Calculated properties

Within r2SCAN+rVV10, the band of the symmetric Si-O stretch of OH bonded to Si (one mode per cell) at the reacting site after the step O-H* + SiMe3Cl → O-SiMe3* + HCl on amorphous SiO2 with 4.1 OH per nm² (1.5 nm² cell) (remark: such values missed their lab check in r2SCAN+rVV10; one small patch, and a learned potential made the glass; the product may have lower forms) is found to have a band position (harmonic approximation) of 905 cm-1.